DFT results

DFT-r2SCAN run on Ba4CaZnSi8B4O28 (110) surface (Cm) finished: E_surf = 1.17 J m⁻²
DFT-r2SCAN run on Er3Pd2CuIn3 (11-20) surface (P-62m) finished: E_surf = 1.38 J m⁻²
r2SCAN+rVV10 run on titanyl sulfate (TiO(SO4)) (C2/c), (010)-oriented surface finished: E_surf = 0.71 J m⁻²
DFT-r2SCAN run on Ta2VB4 (001) surface (Immm) finished: E_surf = 3.76 J m⁻²
DFT-r2SCAN run on SmPtSi (103) surface (I4_1md) finished: E_surf = 1.51 J m⁻²
DFT-r2SCAN run on CdGa4P4S (11-20) surface (R3m) finished: E_surf = 0.78 J m⁻²
DFT-r2SCAN run on Ca3CoMnO6 (R-3c), (10-11) surface finished: E_surf = 1.34 J m⁻²
r2SCAN+rVV10 run on AgUF6 (001) surface (P4_2/mcm) (remark: perhaps lowered by a distortion) finished: E_surf = 0.29 J m⁻²
DFT-r2SCAN run on Zn8GaSi7Sb16 (121) surface (I-4) finished: E_surf = 0.71 J m⁻²
r2SCAN+rVV10 run on Ca3SiBr2 (001) surface (Immm) finished: E_surf = 0.33 J m⁻²
DFT-r2SCAN run on Bi6FeNb3O18 (P1), (001) surface (remark: may be polar) finished: E_surf = 0.71 J m⁻²
DFT-r2SCAN run on PbZn16Ti7O32 (22-1) surface (C2/m) (remark: may be polar) finished: E_surf = 1.21 J m⁻²
DFT-r2SCAN run on Cu2AlBS4 (102) surface (I-4) finished: E_surf = 0.59 J m⁻²
DFT-r2SCAN run on Ca2YNbO6 (010) surface (P2_1/c) finished: E_surf = 1.22 J m⁻²
r2SCAN+rVV10 run on magnesium indium sulfide (MgIn2S4) (P4_122), (210)-oriented surface finished: E_surf = 0.72 J m⁻²
DFT-r2SCAN run on magnesium boron nitride (Mg3BN3) (P6_3/mmc), (11-20)-oriented surface finished: E_surf = 1.20 J m⁻²